Simulation summary

| Crystal | Symmetry | Case | Theory | Result |
|---|---|---|---|---|
| Ti4Co7Ge6 | Im-3m, No. 229 | Ge-site Bi (Bi(Ge)), 1/12 substitution | r²SCAN | N(E) within ~0.4 eV of E_F 0.776 states/eV per atom |
| CaZn2 | P63/mmc, No. 194 | - | vdW-DF2 | N(E) within ~0.4 eV of E_F 0.480 states/eV per atom |
| HfPdGe | P31m | - | r²SCAN | N(E) within ~0.4 eV of E_F 0.351 states/eV per atom |
| Co5Ga | C2/m | - | GGA-PBEsol | N(E) within ~0.4 eV of E_F 1.165 states/eV per atom; spin polarization around the Fermi energy -53.38 %; max. atomic spin moment m_s 1.532 μB |